We ran r2SCAN ΔSCF on an O atom (of a hydroxyl; neighbours Ga at 1.89 Å (which has 5 O), In at 2.08 Å (5 O); H at 1.013 Å; 1.01 Å from the defect) at interstitial H (charge +1; as a hydroxyl; nearest metals Ga at 2.5 Å, In at 2.6 Å, In at 2.7 Å, In at 2.9 Å and Ga at 2.9 Å) in InGaZnO<sub>4</sub> (amorphous) (remark: a learned potential made the glass; includes a lasting rearrangement of the glass; without the cell's charged background, about 0.2 eV higher per unit of positive charge) and found that its O 1s core-level shift (CLS) from the mean O binding energy in the pristine film is 0.98 eV.